compound, space group, system, functional, A({100})/A_total from the Wulff construction [%]
BaLaPt4, F-43m, face: (1 0 0), r²SCAN, 42